Calculated properties

Crystal; Case; Method; Remark; Initial-state O 1s core-level binding energy shift relative to the O average in the defect-free film [eV]; O 1s binding energy shift without final-state effects, relative to the same atom in the absence of the defect [eV]
low-density amorphous structure of InGaZnO4 at 5.24 grams per cubic centimetre; "O atom (bonded to 1 In and 2 Ga; 2.91 Å from the defect) at interstitial H (charge -1; as H on metal; nearest metals Ga at 1.6 Å, Zn at 1.7 Å, In at 3.3 Å, Ga at 3.4 Å and In at 3.4 Å)"; r²SCAN; "not checked against measurements; a learned potential made the glass; usually not the lowest form at this charge; without the cell's charged background, about 0.2 eV higher per unit of positive charge; with the core hole its sign may differ"; 0.39; -0.01